{"formula": "thortveitite-type Mn2P2O7", "xc": "PBEsol+U+V (U and V by linear response)", "largest atomic magnetic moment from PBEsol+U+V [Bohr magnetons]": 4.25}
{"formula": "SrCuO2", "sg": "P4_2/mmc, no. 131", "case": "element: Cu", "xc": "PBEsol+U+V (U and V by linear response)", "largest atomic magnetic moment from PBEsol+U+V [Bohr magnetons]": 0.59}
{"formula": "TlNiPO4", "sg": "Pna21", "case": "element: Ni", "xc": "PBEsol+U+V (U and V by linear response)", "largest atomic magnetic moment from PBEsol+U+V [Bohr magnetons]": 1.70}
{"formula": "Rb2AgFeCl6", "sg": "I4/m", "case": "element: Fe", "xc": "PBEsol+U+V (U and V by linear response)", "largest atomic magnetic moment from PBEsol+U+V [Bohr magnetons]": 3.94}
{"formula": "VSbO4", "sg": "I4_1md, no. 109", "case": "element: V", "xc": "PBEsol+U+V (U and V by linear response)", "largest atomic magnetic moment from PBEsol+U+V [Bohr magnetons]": 1.54}
{"formula": "CuMn2F6", "sg": "C2/m, no. 12", "case": "element: Cu", "xc": "PBEsol+U+V (U and V by linear response)", "largest atomic magnetic moment from PBEsol+U+V [Bohr magnetons]": 4.18}
{"formula": "Cs2MnO3", "sg": "Cmcm, no. 63", "case": "element: Mn", "xc": "PBEsol+U+V (U and V by linear response)", "largest atomic magnetic moment from PBEsol+U+V [Bohr magnetons]": 2.50}
{"formula": "RbCoF4", "sg": "Cmcm", "case": "element: Co", "xc": "PBEsol+U+V (U and V by linear response)", "largest atomic magnetic moment from PBEsol+U+V [Bohr magnetons]": 2.98}
{"formula": "Mg2VO3", "sg": "Imm2, no. 44", "case": "element: V", "xc": "PBEsol+U+V (U and V by linear response)", "largest atomic magnetic moment from PBEsol+U+V [Bohr magnetons]": 2.22}
{"formula": "FeOCl2", "sg": "P1, no. 1", "case": "element: Fe", "xc": "PBEsol+U+V (U and V by linear response)", "largest atomic magnetic moment from PBEsol+U+V [Bohr magnetons]": 3.83}
{"formula": "Bi4Mn2Fe2O11", "sg": "P1, no. 1", "case": "element: Mn", "xc": "PBEsol+U+V (U and V by linear response)", "largest atomic magnetic moment from PBEsol+U+V [Bohr magnetons]": 4.05}
{"formula": "Mn5O8", "sg": "C2/m, no. 12", "case": "element: Mn", "xc": "PBEsol+U+V (U and V by linear response)", "largest atomic magnetic moment from PBEsol+U+V [Bohr magnetons]": 4.16}